Simulation summary

1. CHfN₃Zr₃ [No. 160], substitutional Ta impurity at the Zr site (site 2 of 3), 1/12 substitution: PBE substitution energy E_sub 1.06 eV
2. SnGeSiN4 [P21/m], Sb substituting for Sn, 1 in 4: r²SCAN substitution energy E_sub 2.32 eV
3. Al2AsSb [P3m1], Sn substituting for As, 1 in 9: MACE-MPA-0 (machine-learned potential) substitution energy E_sub 1.42 eV
4. HgCd2S2Se [P3m1], Cu substituting for Cd (next to 1 S and 3 Se), 1 in 8: PBEsol substitution energy E_sub 1.18 eV
5. C₃PbSn₂ [No. 156], substitutional Al impurity at the Sn site (site 2 of 2), 1/8 substitution: r²SCAN (remark: doubtful: it includes the strain energy of another functional's geometry) substitution energy E_sub -0.78 eV
6. ordered Cs₀.₅K₀.₅F [No. 123], substitutional Ba impurity at the Cs site, 1/8 substitution: PET-OMat-S+D3(BJ) (machine-learned potential) substitution energy E_sub -0.98 eV
7. rock-salt SrTe [No. 225], substitutional Ba impurity at the Sr site, 1/16 substitution: r2SCAN+SOC (remark: doubtful: it includes the strain energy of another functional's geometry) substitution energy E_sub -0.05 eV
8. 1T-HfS₂, substitutional Sc impurity at the Hf site, +3% biaxial strain in the (0001) plane, 1/9 doping: MACE-MPA-0+D3(BJ) (machine-learned potential) substitution energy E_sub 0.04 eV
9. Cd₃SeTe₃Zn [No. 160], substitutional Cu impurity at the Cd site (site 3 of 3), 1/12 substitution: PET-OMat-S (machine-learned potential) substitution energy E_sub 0.91 eV
10. Al₅Ni₃ [No. 12], substitutional Ga impurity at the Al site (next to 7 Al and 5 Ni), 1/20 substitution: PET-OMat-S (machine-learned potential) substitution energy E_sub 0.29 eV
11. B20 CoSi [No. 198], substitutional As impurity at the Si site, 1/16 substitution: PBEsol (remark: doubtful) substitution energy E_sub 1.48 eV
12. BGeLiO₄ [No. 82], substitutional Mg impurity at the Li site, -1.2% biaxial strain in the (001) plane, 1/8 doping: PBE+D3(BJ) (remark: doubtful: it includes the strain energy of another functional's geometry) substitution energy E_sub 1.48 eV
13. C₂SiTi [No. 156], substitutional Zr impurity at the Ti site (site 1 of 2), 1/8 substitution: vdW-DF-C09 (remark: doubtful: it includes the strain energy of another functional's geometry) substitution energy E_sub 0.45 eV
14. GaInPt [No. 216], substitutional Sn impurity at the Ga site, 1/8 substitution: PBE substitution energy E_sub 0.09 eV
15. willemite-II N₄Si₃, substitutional Ge impurity at the N site, 1/16 substitution: SevenNet-0 (machine-learned potential) substitution energy E_sub 6.77 eV
16. CN₂Nb₄ [No. 119], substitutional O impurity at the N site (site 2 of 2), 1/10 substitution: PBEsol substitution energy E_sub -0.92 eV
17. Ga4N3P [P3m1], Mg substituting for Ga (site 2 of 4), 1 in 16: PBEsol substitution energy E_sub -1.24 eV
18. GeSiW [No. 12], substitutional Sb impurity at the Ge site, 1/12 substitution: SevenNet-l3i5 (machine-learned potential) substitution energy E_sub 1.45 eV
19. Ce2YO3 [P-3m1], Lu substituting for Y, 1 in 4: r²SCAN substitution energy E_sub 0.14 eV
20. CuAu-ordered GaP₀.₅As₀.₅, substitutional C impurity at the P site, 1/8 substitution: MACE-MPA-0 (machine-learned potential) substitution energy E_sub 2.56 eV
21. Ga3AlO6 [Cm], In substituting for Ga (site 3 of 3), 1 in 9: PBE+D3(BJ) (remark: doubtful: it includes the strain energy of another functional's geometry) substitution energy E_sub 1.61 eV
22. AsBrZr, substitutional O impurity at the Br site in a sheet, 1/12 substitution: LDA substitution energy E_sub -1.51 eV
23. HfZr2TiO8 [P-42m], La substituting for Zr, 1 in 4: PBEsol (remark: doubtful) substitution energy E_sub 2.59 eV
24. zinc-blende InSb [No. 216], substitutional Pb impurity at the In site, 1/16 substitution: PBEsol (remark: doubtful) substitution energy E_sub 0.74 eV
25. cubic diamond (C), substitutional Si impurity, 1/54 substitution: PBEsol substitution energy E_sub 4.30 eV
26. CaF2-type Al₂Pt, substitutional Si impurity at the Al site, 1/16 substitution: PET-OMat-S (machine-learned potential) substitution energy E_sub 0.50 eV
27. Ag2InGaTe4 [I-4], Cd substituting for Ga, 1 in 4: LDA (remark: doubtful) substitution energy E_sub 0.31 eV
28. ordered Ge₁.₅Si₁.₅N₄ [No. 174], substitutional O impurity at the N site (next to 3 Si), 1/16 substitution: PBE (remark: doubtful) substitution energy E_sub 0.25 eV
29. Zn2HfSnO6 [R3], Ga substituting for Zn (site 1 of 2), 1 in 8: BLYP (remark: doubtful: it includes the strain energy of another functional's geometry) substitution energy E_sub 1.07 eV
30. AsPS₄Sb₄ [No. 8], substitutional Te impurity at the S site (site 4 of 4), 1/12 substitution: PBEsol substitution energy E_sub 0.56 eV
31. AsGa₄P₂Sb [No. 156], substitutional Si impurity at the Sb site, 1/4 substitution: MACE-MPA-0+D3(BJ) (machine-learned potential) substitution energy E_sub 0.10 eV
32. Al₂AsGaSr [No. 156], substitutional Ge impurity at the Ga site, 1/6 substitution: PBEsol substitution energy E_sub -0.54 eV